Computed values

saddle point for the gas-phase Ta(OH)3I2 + H2O → Ta(OH)4I + HI protonolysis reaction, singlet PES, step 2/2 | ωB97X-D3(BJ) | r(Ta–I) of the scissile bond: 4.30 Å | Ta–I Mayer BO (bond cleaved in the reaction): 0.04 | r(H–O) of the scissile bond: 1.35 Å | H–O Mayer BO (bond cleaved in the reaction): 0.26 | Ta-O bond distance (bond that forms during the reaction): 2.03 Å | Mayer bond order of the new Ta–O bond made by the reaction: 0.78